Calculated properties

1. C6Ta5Ti (space group C2/m), under biaxial strain of +2.4% in the (001) plane: DFT (PBE) density of states N(E) averaged over approximately EF ± 0.4 eV 0.313 states/eV per atom
2. AlGa2InSb4 (space group P-4m2), -1.5% (100) biaxial strain, out-of-plane dimension fixed: DFT (PBE) E_strain 4.908 meV per atom, average in-plane stress (σxx + σyy)/2 (tensile > 0) -1.654 GPa